Q: What does GGA-PBEsol give for Pd2B (space group Pnnm)?
A: The enthalpy of formation is -0.29 eV per atom.

Q: What does MACE-MPA-0 (machine-learned potential) give for tetragonal Fe-Pt-Ni compound Fe2PtNi2 (space group P4mm)?
A: The enthalpy of formation is -0.05 eV per atom.

Task: estimate the N12 result for tetragonal Pb5SSe4 (space group I4/m) (remark: doubtful: it includes the strain energy of another functional's geometry).
Answer: enthalpy of formation -0.46 eV per atom

Q: What does LDA give for tetragonal Sc-Hf-Zr-Rh compound Sc2HfZrRh12 (space group I4/mmm) (remark: doubtful: it includes the strain energy of another functional's geometry)?
A: The enthalpy of formation is -0.67 eV per atom.

Q: What does PET-OMAD-S (machine-learned potential) give for orthorhombic Zr3SnN (zirconium tin nitride) (space group Cmcm)?
A: The enthalpy of formation is -1.18 eV per atom.

Task: estimate the LDA result for AuCu2Zn (space group Pmmm) (remark: doubtful: it includes the strain energy of another functional's geometry).
Answer: enthalpy of formation -0.08 eV per atom

Q: What does PET-OMAD-S (machine-learned potential) give for monoclinic Mg2Hg2TeSe3 (space group Pm)?
A: The enthalpy of formation is -0.62 eV per atom.

Q: What does r²SCAN give for CoAuIn (space group P3m1) (remark: doubtful: it includes the strain energy of another functional's geometry)?
A: The enthalpy of formation is 0.13 eV per atom.